Task: estimate the hybrid DFT (HSE06) result for the (Sc_Hf + Ta_Hf) complex in hafnium oxide [Pca21] (charge -1, spin 1/2, about C1 symmetry, nucleus: O with 1 Ta at 2.04 Å and 2 Hf at 2.11 to 2.14 Å, 2.04 Å from the atom with the most spin) (remark: the electron may be partly the host's own).
Answer: smallest-magnitude principal value of the ¹⁷O hyperfine tensor -5.04 MHz, ¹⁷O HFC principal value A_ii (second largest in magnitude) 7.57 MHz, ¹⁷O HFC principal value A_ii (greatest in magnitude) 8.70 MHz and core correction A_1c to the ¹⁷O Fermi-contact hyperfine coupling 1.56 MHz